AlN, Zn atom occupying an Al lattice site complexed with a Ga atom occupying an Al lattice site, charge 0, spin 1/2, about Cs symmetry, nucleus: Zn with 4 N at 1.96 to 2.21 Å, part of the defect, 2.21 Å from the atom with the most spin by HSE -> ⁶⁷Zn electric quadrupole coupling e²qQ/h 54.1 MHz, ηQ 0.02, atomic spin population (Voronoi partitioning) 0.048 electrons, local s-channel spin population (PAW-sphere projection) -0.011 electrons, Np↑ − Np↓ in the atom's PAW sphere 0.016 electrons, integrated d spin density inside the atomic PAW sphere 0.046 electrons
wurtzite ZnO (P63mc), S on O's site next to S on O's site, charge +1, spin 1/2, about Cs symmetry, nucleus: Zn with 3 O at 1.94 to 1.95 Å and 1 S at 2.28 Å, 2.28 Å from the atom with the most spin, mean of 2 alike by DD-PBE0 on HSE06 geometries (remark: this charge is never the stable one) -> ⁶⁷Zn electric quadrupole coupling e²qQ/h 16.1 MHz, atomic spin population (Voronoi partitioning) 0.003 electrons
sapphire (Al2O3), Zn atom occupying an Al lattice site complexed with a Mg atom occupying an Al lattice site, charge +1, spin 3/2, about C1 symmetry, nucleus: Zn with 5 O at 1.90 to 2.07 Å, part of the defect, 5.62 Å from the atom with the most spin by HSE -> ⁶⁷Zn electric quadrupole coupling e²qQ/h -17.3 MHz, ηQ 0.86, atomic spin population (Voronoi partitioning) 0.146 electrons, local s-channel spin population (PAW-sphere projection) -0.026 electrons, Np↑ − Np↓ in the atom's PAW sphere -0.030 electrons, integrated d spin density inside the atomic PAW sphere 0.201 electrons
monoclinic Ga2O3, Li in an interstitial position complexed with a Zn atom occupying a Ga lattice site, charge +2, spin 1, on the Ga site with 4 O at a mean 1.84 Å, about Cs symmetry, nucleus: Zn with 4 O at 1.80 to 2.08 Å, 1 Ga at 2.50 Å and 1 Li at 2.50 Å, part of the defect, 2.99 Å from the atom with the most spin by PBEsol on HSE06 geometries -> ⁶⁷Zn electric quadrupole coupling e²qQ/h -46.2 MHz, atomic spin population (Voronoi partitioning) -0.001 electrons
GaN, Zn atom occupying a Ga lattice site complexed with a Cd atom occupying a Ga lattice site, charge -1, spin 1/2, about C1 symmetry, nucleus: Zn with 4 N at 2.00 to 2.02 Å, part of the defect, 2.01 Å from the atom with the most spin by HSE -> ⁶⁷Zn electric quadrupole coupling e²qQ/h 16.9 MHz, ηQ 0.56, atomic spin population (Voronoi partitioning) 0.024 electrons, local s-channel spin population (PAW-sphere projection) -0.007 electrons, Np↑ − Np↓ in the atom's PAW sphere 0.003 electrons, integrated d spin density inside the atomic PAW sphere 0.032 electrons
InGaZnO4 (P2/m, no. 10), Ir atom occupying a Ga lattice site, Ga and Zn ordered in rows, charge 0, spin 1, about Cs symmetry, nucleus: Zn with 4 O at 1.96 to 2.00 Å, 3.44 Å from the atom with the most spin, mean of 2 alike by PBEsol on HSE06 geometries -> ⁶⁷Zn electric quadrupole coupling e²qQ/h 5.33 MHz, atomic spin population (Voronoi partitioning) 0.016 electrons